We ran HSE06 on tetragonal TlGaS<sub>2</sub> (I4/mcm, tetragonal) and found that its lowest optical phonon frequency at Γ (imaginary shown as negative) is -67.84 cm^-1. We ran r2SCAN on monoclinic Ag<sub>3</sub>NbS<sub>2</sub>TeSe (Cm, monoclinic) (-1% biaxial strain in the (001) plane) and found that its average volume per atom is 28.8 Å³/atom.